The (102) face of orthorhombic LaLuB2O6 (Pmc21, #26) was studied in r²SCAN (remark: may be polar), where its γ_surf equals 1.10 J m-2.
Within r²SCAN, the (112) face of tetragonal Be8RuGe7P16 (P-4, #81) (remark: may be polar) is found to have a γ_surf of 1.19 J m-2.
Within r²SCAN+rVV10, the (010) face of orthorhombic Sn2TeSe (Pmc21, #26) is found to have a γ_surf of 0.33 J m-2.
Within r²SCAN, the (111) face of pyrochlore calcium pyroniobate (remark: may be polar) is found to have a γ_surf of 1.86 J m-2.
Within r²SCAN, the (213) face of tetragonal HZO (I-4m2, #119) is found to have a γ_surf of 1.32 J m-2.
The (101) face of orthorhombic lead pyrotantalate (Ima2, #46) was studied in r²SCAN+rVV10, where its γ_surf equals 1.07 J m-2.
The (001) surface of LiV2Mo2O8(AsO4) (P21/c) was studied in r²SCAN+rVV10, where its γ_surf equals 0.56 J m-2.
The (211) face of tetragonal CrB2O6 (I-42m, #121) (NM calculation) was studied in r²SCAN+rVV10 (remark: may be polar), where its γ_surf equals 0.41 J m-2.
The (11-21) face of hexagonal Er6Pd2Pt intermetallic (P-62m, #189) was studied in r²SCAN+rVV10, where its γ_surf equals 1.31 J m-2.
Within r²SCAN+rVV10, the (110) face of monoclinic indium telluride (In5Te6) (C2/m, #12) is found to have a γ_surf of 0.40 J m-2.
Within r²SCAN, the (110) surface of Ba31CaTi7SiN32 (P1) (remark: may be polar) is found to have a γ_surf of 0.69 J m-2.
Within LDA, the (30-31) face of WC-type molybdenum monocarbide is found to have a γ_surf of 3.86 J m-2.
The (331) face of cubic copper phosphide (Cu2P) (Fm-3m, #225) was studied in r²SCAN, where its γ_surf equals 0.95 J m-2.
The (001) face of orthorhombic RhAuAl2 intermetallic (Cmme, #67) was studied in r²SCAN, where its γ_surf equals 1.67 J m-2.
Within r²SCAN, the (211) face of cubic tungsten nickel nitride (W3Ni2N) (P4132, #213) (NM calculation) is found to have a γ_surf of 3.13 J m-2.
The (010) face of monoclinic Rh5In4Al intermetallic (C2/m, #12) was studied in r²SCAN+rVV10, where its γ_surf equals 1.67 J m-2.
Within r²SCAN+rVV10, the (20-1) face of monoclinic SiHSeF (Pm, #6) (remark: may be polar) is found to have a γ_surf of 0.17 J m-2.
The (110) face of cubic ScWRu2 intermetallic (Fm-3m, #225) was studied in r²SCAN, where its γ_surf equals 1.83 J m-2.
The (041) face of orthorhombic Al3CuPN5 (C2221, #20) was studied in r²SCAN (remark: may be polar), where its γ_surf equals 2.46 J m-2.
Within r²SCAN, the (10-14) surface of NaY7Ag2Si6As4 (R3m) is found to have a γ_surf of 1.01 J m-2.
Within r²SCAN, the (103) face of tetragonal AlCuBPN4 (I-4, #82) (remark: may be polar) is found to have a γ_surf of 2.04 J m-2.
The (001) face of orthorhombic magnesium palladium oxide (Mg2PdO4) (Imma, #74) was studied in r²SCAN+rVV10, where its γ_surf equals 1.37 J m-2.
Within r²SCAN, the (0001) face of hexagonal yttrium molybdenum nitride (Y2Mo3N6) (P63/mcm, #193) (remark: may be polar) is found to have a γ_surf of 3.93 J m-2.
Within r²SCAN+rVV10, the (110) face of tetragonal barium antimonide (Ba2Sb) (I4/mmm, #139) is found to have a γ_surf of 0.58 J m-2.